crystal & space group & case & functional & remark & electron effective mass [electron masses] & measured \\
\hline
monoclinic Hf$_{5}$S$_{6}$Se$_{4}$ & Cm & -3% biaxial strain parallel to (001) & rev-vdW-DF2 & doubtful: the gap is so narrow that the bands may be inverted & 0.38 & - \\
orthorhombic GeTiO$_{4}$ & Cmmm & - & GGA-PBE & - & 0.50 & - \\
WMo3Te8 & Pmm2 & - & rev-vdW-DF2 & doubtful & 0.49 & - \\
lonsdaleite (carbon) & - & - & LDA (VWN) & - & 0.38 & C (diamond, Fd-3m): electron mass = 0.386 m_e (single crystal, conductivity, time-resolved cyclotron resonance) \\
hexagonal W$_{3}$MoSe$_{8}$ & P-6m2 & [11-20] axis strained uniaxially by +2% & DFT-LDA & doubtful & 0.57 & - \\
cubic rubidium iodide & Pm-3m & in the CsI lattice & GGA-PBE & - & 0.31 & unstrained RbI (Fm-3m): electron mass = 0.72 m_e (polaron mass, low temperature, cyclotron resonance) \\
tetragonal Sr$_{2}$TiSnO$_{6}$ & P4/mmm & - & GGA-PBE & - & 0.66 & - \\
In3P2As & I-4m2 & -0.8% biaxial strain in the (100) plane & GGA-PBEsol & doubtful: the gap is so narrow that the bands may be inverted & 0.02 & - \\
rhombohedral NaAuBr$_{2}$ & R-3m & under 1 GPa & r²SCAN & - & 0.27 & - \\
rhombohedral nickel phosphorus triselenide & R3 & -1.5% biaxial strain parallel to (0001) & r²SCAN+rVV10 & - & 1.21 & - \\
trigonal Sc$_{5}$BN$_{6}$ & P3m1 & - & rev-vdW-DF2 & - & 0.36 & - \\
trigonal CaH$_{12}$O$_{6}$Br$_{2}$ & P321 & [0001] axis strained uniaxially by -0.5% & vdW-DF-cx & - & 0.40 & - \\
monoclinic LiAgP$_{2}$S$_{6}$ & C2 & -1.5% biaxial strain parallel to (010) & PW91 & - & 1.86 & - \\
LuInGa2O6 & P-3m1 & - & GGA-PBEsol & - & 0.28 & - \\
HfNiSi & F-43m & +3% biaxial strain in the (001) plane & GGA-PBEsol & - & 0.80 & - \\
K5LiS6 & Amm2 & - & r²SCAN & - & 0.56 & - \\
tetragonal barium aluminum tantalate & P4/mmm & - & revPBE & - & 0.41 & - \\
tetragonal CdAlInTe$_{4}$ & I-4 & - & DFT-LDA & - & 0.12 & - \\
monoclinic In$_{3}$AlN$_{4}$ & Cm & - & RPBE & - & 0.06 & - \\
ScInGa2O6 & Cm & - & WC & - & 0.25 & - \\
monoclinic GeSi$_{3}$O$_{8}$ & C2/m & -1.5% biaxial strain parallel to (100) & DFT-LDA & - & 0.54 & - \\
cubic MgPb$_{2}$TeO$_{6}$ & Fm-3m & biaxially strained by +1.5% in the (001) plane, cell otherwise fixed & GGA-PBEsol & - & 0.46 & - \\
orthorhombic Rb$_{2}$Co$_{3}$S$_{4}$ & Fmmm & - & WC & doubtful & 3.00 & - \\
BaSrHf2O6 & P4/mmm, No. 123 & (001)-plane biaxial strain: -2% & revTPSS & - & 0.46 & - \\